Calculated properties

BaSrAlNbO₆ (F4̄3m) by OFR2 (remark: doubtful: the cell and its end members may not have kept one structure) => enthalpy of mixing ΔH_mix from the Fm3̄m end members Sr₂AlNbO₆ and Ba₂AlNbO₆ 6.897 meV/atom